DFT results

Task: estimate the optB88-vdW result for neutral tin on the silver site (Sn_Ag) in tetragonal MgAg₂Sn [P4/mmm] (32-atom cell, μi = μi(pure element)) (remark: doubtful: it includes the strain energy of another functional's geometry).
Answer: formation energy 0.83 eV

Q: What does HSE06 give for monoclinic ordered Cs₀.₄Na₀.₄Li₀.₂Br [C2/m]?
A: The calculated band gap is 5.13 eV.